Simulation summary

Formula; Theory; Remark; ΔrH(298 K) [kJ mol⁻¹]
gas-phase reaction Sc(NMe2)3 + H2O → Sc(NMe2)2(OH) + HNMe2; r²SCAN-D4//PBE0-D3(BJ); "not checked against measurements; a structure keeps a stray imaginary mode"; -71.7